DFT results

We ran PBEsol on SrGeTeO6 [P312] (remark: without LO-TO splitting) and found that its highest-frequency Γ mode without LO–TO splitting is 686 cm-1.

When the In-Y-Al compound InYAl4 [P-3m1] is calculated with vdW-DF3-opt2 (remark: doubtful: it includes the strain energy of another functional's geometry), the E_form is -0.23 eV/atom.

When VH4O2Cl2 [C2/m] is calculated with PBEsol (remark: not the ground state), the E_form is -1.13 eV/atom.

When MgCd2SeTe2 [Cm] (at 2 GPa) is calculated with r2SCAN, the lowest zone-centre optic mode frequency (negative when imaginary) is 36.61 cm-1, the mean κ_lat (T = 300 K) is 3.791 W/mK and the average κL at 300 K (isotopically pure) is 3.846 W/mK.

When Ac4N2O3 [C2/m] is calculated with HSE06, the E_form is -2.29 eV/atom.

When cesium rubidium sodium arsenide (Cs2RbNa3As2) [R-3m] is calculated with OFR2, the atomic volume is 38.9 Å3/atom.

We ran AM05 on RbLaSTe [R3m] and found that its theoretical direct band gap is 2.157 eV.

We ran HSEsol on LaEuPo2 [P4/mmm] (+1.5% shear strain between [001] and [100]) and found that its theoretical bandgap energy is 0.00 eV.

When barium nickel arsenide (BaNi2As2) [I4/mmm] (on the lattice of BaRu2As2) is calculated with PBEsol+DMFT, the largest screened d-shell local moment in the paramagnetic phase is 0.079 μ_B, the max. instantaneous d moment is 1.013 μ_B and the m*/m_band is 1.274.

When In4TeSe2S [Pm] is calculated with HSE06+D3(BJ), the theoretical direct band gap is 1.135 eV, the directionally averaged hole effective mass (harmonic mean) is 0.248 mₑ, the GH is 16.92 GPa, the E_VRH is 42.98 GPa and the Poisson's ratio νH in the Hill approximation is 0.270.

When barium zinc silicide (Ba2ZnSi) [R3m] is calculated with LDA, the E_form is -0.30 eV/atom.

We ran PBEsol on Ta2Nb2Co4Si3Ge [I-42m] and found that its conduction-band effective mass is 0.23 mₑ.

When zinc copper antimonide (ZnCuSb2) [Amm2] is calculated with HSE06, the theoretical bandgap energy is 0.00 eV.

When tungsten digermanide [P6_222] is calculated with HSE06, the lowest zone-centre optic mode frequency (negative when imaginary) is 118.0 cm-1.

When RbSiH2 [C2] is calculated with r²SCAN+SOC, the theoretical direct band gap is 2.603 eV.

We ran PBEsol on Ca2SSe [R-3m] and found that its theoretical bandgap energy is 1.91 eV.